Calculated properties

- PbSe<sub>4</sub>Sr<sub>4</sub>Te (space group I4/m): rev-vdW-DF2 (remark: doubtful: it includes the strain energy of another functional's geometry) energy of mixing from Sr4PbSe5 and Sr4PbTe5 in the I4/m structure 8.338 meV/atom